Computed values

| formula | symmetry | case | functional | remark | result |
|---|---|---|---|---|---|
| tetragonal TiVSn | I4/mmm | (0 0 1) face, 21.4 Å film | DFT (LDA) | - | density of states within about 0.2 eV of the Fermi energy 0.718 states/eV per atom |
| HfZn8 | I4/mmm | - | DFT-PBEsol | - | density of states within about 0.2 eV of the Fermi energy 0.332 states/eV per atom; G_VRH 31.84 GPa; Hill-averaged Young's modulus 86.57 GPa; elastic stiffness coefficient c11 122.7 GPa; elastic stiffness coefficient c12 110.5 GPa; elastic stiffness coefficient c13 74.63 GPa |
| tetragonal Ni₃Ge | I4/mmm | (1 0 0) face, 7.2 Å film | DFT (LDA) | - | density of states within about 0.2 eV of the Fermi energy 1.135 states/eV per atom |
| tetragonal BaIn₃Bi | I4mm | (1 0 0) face, 7.3 Å film | DFT-HSE06 | doubtful: the cells may differ in a second way, such as a distortion that only some of them made, so their differences needn't come from the stated change | density of states within about 0.2 eV of the Fermi energy 0.376 states/eV per atom |
| tetragonal Ag₄Cu | I4/m | - | DFT-r2SCAN | - | density of states within about 0.2 eV of the Fermi energy 0.260 states/eV per atom |
| tetragonal U₂W | I4/mmm | (1 0 0) face, 6.8 Å film | DFT-PBEsol | - | density of states within about 0.2 eV of the Fermi energy 2.326 states/eV per atom |
| orthorhombic RuWO₅ | Pmma | (1 1 0) face, 6.7 Å film | N12 | - | density of states within about 0.2 eV of the Fermi energy 0.377 states/eV per atom |
| monoclinic CoPt₂Ge₄ | C2/m | (0 1 0) face, 8.3 Å film | DFT-HSE06 | - | density of states within about 0.2 eV of the Fermi energy 0.321 states/eV per atom |
| Mg2Sc6O | Fm-3m | - | DFT-PBEsol | - | density of states within about 0.2 eV of the Fermi energy 1.074 states/eV per atom; G_VRH 43.07 GPa; Hill-averaged Young's modulus 106.1 GPa; elastic stiffness coefficient c11 102.3 GPa; elastic stiffness coefficient c12 47.49 GPa; elastic stiffness coefficient c44 58.31 GPa |
| hexagonal Fe₂Co | P-6m2 | (11-20) face, 3.6 Å film | DFT-r2SCAN | - | density of states within about 0.2 eV of the Fermi energy 0.669 states/eV per atom; spin polarization around the Fermi energy -60.14 %; largest on-site spin moment 3.234 μB |
| tetragonal Mg₅Rh₄In | P4/mmm | (1 1 0) face, 6.6 Å film | DFT-HSE06 | doubtful | density of states within about 0.2 eV of the Fermi energy 0.479 states/eV per atom |
| tetragonal ZrTaC₂ | P4/nmm | - | DFT (LDA) | - | density of states within about 0.2 eV of the Fermi energy 0.246 states/eV per atom |
| trigonal La₆Co₂Pd | P-31m | - | HSE12s | - | density of states within about 0.2 eV of the Fermi energy 0.810 states/eV per atom |
| TiMo | Pmmn | - | DFT-HSE06 | - | density of states within about 0.2 eV of the Fermi energy 0.695 states/eV per atom |
| tetragonal NaPoSe₂ | I4₁/amd | - | DFT (LDA) | - | density of states within about 0.2 eV of the Fermi energy 0.227 states/eV per atom |
| tetragonal Hf₂Ti₃CN₄ | I4mm | - | r2SCAN+SOC | - | density of states within about 0.2 eV of the Fermi energy 0.371 states/eV per atom |
| orthorhombic BaGa₂Si₂ | Cmcm | - | DFT-r2SCAN | - | density of states within about 0.2 eV of the Fermi energy 0.132 states/eV per atom |
| TiAu2Zn2 | Cmcm | (110) surface, 8.2 Å film | HSEsol | - | density of states within about 0.2 eV of the Fermi energy 0.462 states/eV per atom |
| tetragonal MnPd₄Cu₄ | I4/mmm | (1 0 0) face, 7.9 Å film | DFT-HSE06 | - | density of states within about 0.2 eV of the Fermi energy 0.258 states/eV per atom; spin polarization around the Fermi energy -14.32 %; largest on-site spin moment 4.313 μB |
| NiAlP | - | film, in (110) orientation,, about 12 Å thick (on the ordered crystal's own axes), with Ga for the outermost Al | SOGGA | - | density of states within about 0.2 eV of the Fermi energy 0.302 states/eV per atom |
| tetragonal Pt₄Pd₄Bi | I4/mmm | (1 0 0) face, 8.5 Å film | rev-vdW-DF2 | - | density of states within about 0.2 eV of the Fermi energy 1.198 states/eV per atom |
| NiS2 | Pnnm | (100) surface, 13.6 Å film | DFT-HSE06 | - | density of states within about 0.2 eV of the Fermi energy 0.569 states/eV per atom |
| tetragonal Mg₄ZrAg₅ | P4/mmm | (1 1 0) face, 8.9 Å film | DFT-r2SCAN | doubtful | density of states within about 0.2 eV of the Fermi energy 0.572 states/eV per atom |
| hexagonal ZrFeSb | P6₃mc | - | DFT-PBEsol | - | density of states within about 0.2 eV of the Fermi energy 0.718 states/eV per atom; spin polarization around the Fermi energy -84.62 %; G_VRH 66.27 GPa; Hill-averaged Young's modulus 171.3 GPa; elastic stiffness coefficient c11 242.6 GPa; elastic stiffness coefficient c12 124.2 GPa |
| RuIr₂Co₂ | - | film, in (0001) orientation,, about 10 Å thick (on the ordered crystal's own axes), with Rh for the outermost Ir | PBEsol+SOC | - | density of states within about 0.2 eV of the Fermi energy 1.514 states/eV per atom; largest on-site spin moment 1.589 μB; magnitude of the largest atomic orbital magnetic moment 0.085 μB |
| hexagonal Ti₃Nb₃Ge₂Si | P-62m | (10-10) face, 5.9 Å film | DFT-HSE06 | - | density of states within about 0.2 eV of the Fermi energy 0.802 states/eV per atom |
| monoclinic Ca₂Ir₂InSn₃ | Cm | - | r2SCAN+D3(BJ)-ATM | - | density of states within about 0.2 eV of the Fermi energy 0.365 states/eV per atom |
| hexagonal MoAs | P-6m2 | (11-20) face, 10.0 Å film | DFT-r2SCAN | - | density of states within about 0.2 eV of the Fermi energy 0.858 states/eV per atom |
| B2 CaPd | - | (1 1 0) face, 7.4 Å film | HISS | doubtful | density of states within about 0.2 eV of the Fermi energy 0.363 states/eV per atom |
| tetragonal Rh₂Pd | I4/mmm | - | BLYP | - | density of states within about 0.2 eV of the Fermi energy 1.808 states/eV per atom; mean Fermi speed 3.295 10⁵ m/s |
| rhombohedral Fe₃Ir | R-3m | (0001) face, 5.1 Å film | DFT-r2SCAN | - | density of states within about 0.2 eV of the Fermi energy 0.805 states/eV per atom; spin polarization around the Fermi energy -49.71 %; largest on-site spin moment 3.058 μB |
| YFe4Sn6 | I-42m | (001) surface, 9.4 Å film | DFT-PBEsol | - | density of states within about 0.2 eV of the Fermi energy 0.764 states/eV per atom; spin polarization around the Fermi energy -29.69 %; largest on-site spin moment 1.859 μB |